{"compound": "ZrMnCoGe", "space_group": "F-43m", "method": "HSE", "calculated direct gap Eg,dir [eV]": 1.606}